Na2AgCuTe2 in P-6m2 / PET-MAD-S 1.6+D3(BJ) (machine-learned potential) / formation energy -0.58 eV per atom